First-principles data

At the DFT-HSE06 level, a CoFe4Ga(110) slab (P4/mmm) (d_slab = 8.1 Å) (remark: doubtful: the cells may be in different spin or electronic states, so their differences needn't come from the stated change) shows a density of states within about 0.2 eV of the Fermi energy of 0.273 states/eV per atom, a spin polarisation in the vicinity of the Fermi level of -7.37 % and a maximum local spin moment of 3.277 μ_B.
According to DFT-PBEsol, a CsF3Na2(010) slab (Immm) (d_slab = 6.9 Å) has a VBM depth below vacuum of 5.8 eV.